Simulation summary

Task: estimate the r²SCAN result for YNiAuSi$_2$ in I-4m2.
Answer: electron occupation of the 3p subshell per silicon atom 3.1 and DOS-weighted average of E − E$_F$ over occupied Si 3p states -4.04 eV

Task: estimate the r²SCAN result for Ca$_3$Ni$_4$Ge$_4$ in Immm.
Answer: plasma energy ħω_p 3.91 eV, RMS Fermi velocity 4.41 ×10⁵ m/s, ρλ 15.1 ×10⁻¹⁶ Ω m², minimum plasma frequency 2.51 eV, largest principal plasma frequency 4.78 eV and best-axis ρλ 10.4 ×10⁻¹⁶ Ω m²

Task: estimate the r²SCAN result for La2NiIrZn4 in Amm2.
Answer: interband contribution to ε$_2$ at 3 eV 15 and interband contribution to ε$_2$ at 5 eV 6.9

Task: estimate the r²SCAN result for Sr4N2HBr in R-3m.
Answer: m$_n$* parallel to the (001) plane 0.75 m_0 and effective mass of electrons along the crystallographic c axis 1.2 m_0